DFT results

Sc2InAlN4 (space group Cmmm) (-1% biaxial strain in the (100) plane) was studied in PBEsol on HSE06 bands+SOC (remark: doubtful), where its electron mobility at room temperature averaged over directions in the strained plane equals 238.3 cm²/(V s). Within HSE06 hybrid DFT, Ca2HfVN4 (space group P2/m) (remark: doubtful: a missing or small moment may come from starting with too little spin, or none) is found to have an E_form of -1.23 eV/atom. AlBN2 (space group No. 115) (at 7.5 GPa) was studied in PBEsol on HSE06 bands+SOC, where its orientation-averaged electron mobility at room temperature equals 704.2 cm²/(V s), its basal-plane component of the electron mobility tensor at room temperature equals 820.6 cm²/(V s), its electron mobility μe in the c direction at room temperature equals 471.3 cm²/(V s), its directionally averaged hole mobility at room temperature equals 97.09 cm²/(V s), its in-plane (ab) hole mobility at room temperature equals 110.0 cm²/(V s) and its c-axis hole mobility at room temperature equals 71.28 cm²/(V s). Within HSE06 hybrid DFT, TaAuCu (space group No. 187) is found to have a D(E) averaged from about 0.2 eV below to about 0.2 eV above EF of 0.229 states/eV per atom, a mean carrier speed at the Fermi energy of 7.143 10⁵ m/s, an isotropic shear modulus μ (Hill approximation) of 79.03 GPa, a Hill-averaged Young's modulus of 208.7 GPa, an elastic stiffness constant C11 of 326.7 GPa and an elastic stiffness constant C12 of 134.1 GPa.